According to PET-OMAD-S (machine-learned potential), ZnGeTe2 (P4/mmm) has a ΔE_f of -0.1 eV per atom.
According to TM, LaAu3O4 (Pm-3n) has a ΔE_f of -1.0 eV per atom.